Computed values

Compound, Space group, System, Functional, Remark, CQ(⁸⁷Sr) [MHz], Voronoi atomic spin population ρ [electrons]
tetragonal SrTiO3, I4/mcm, "Mg on Ti's site next to interstitial H, charge 0, spin 1/2, about C1 symmetry, nucleus: Sr with 12 O at 2.61 to 2.92 Å, 2.81 Å from the atom with the most spin", PBEsol on HSE06 geometries, this charge is never the stable one; some of the distortion may be the host's own, 14.9, -0.002